DFT results

Task: estimate the r2SCAN with HSE06 band edges result for the Ag self-interstitial in Ag₂Zn₃F₈ in C2/m (optimal growth conditions for forming the defect).
Answer: formation energy with Fermi level at valence band top (charge +1) -1.36 eV

Task: estimate the r2SCAN with HSE06 band edges result for a Zn vacancy in Zn₃SeS₂ in Cc (4a site, fractional coordinates 0.02, 0.24, 0.5, growth limit where the defect forms most readily).
Answer: formation energy with Fermi level at valence band top (charge +2) 1.77 eV, formation energy with Fermi level at valence band top (charge +1) 2.98 eV, formation energy with Fermi level at valence band top (charge 0) 2.71 eV, formation energy with Fermi level at valence band top (charge -1) 3.02 eV and formation energy with Fermi level at valence band top (charge -2) 4.21 eV